First-principles data

monoclinic NbMnNi₄ (C2/m, No. 12) | r2SCAN meta-GGA | Nb 4d projected DOS at the Fermi level (states/eV per Nb atom): 0.62 | Mn 3d projected DOS at the Fermi level (states/eV per Mn atom): 0.38 | Ni 3d projected DOS at the Fermi level (states/eV per Ni atom): 0.39
triclinic Ca₂FeAl₂Si₄BO₁₆ (P1̄, No. 2) | r2SCAN+U | mean Bader charge on calcium atoms: 1.64 e | mean Bader charge on iron atoms: 1.99 e | mean Bader charge on aluminum atoms: 2.60 e | mean Bader charge on silicon atoms: 3.33 e | mean Bader charge on boron atoms: 2.44 e | mean Bader charge on oxygen atoms: -1.64 e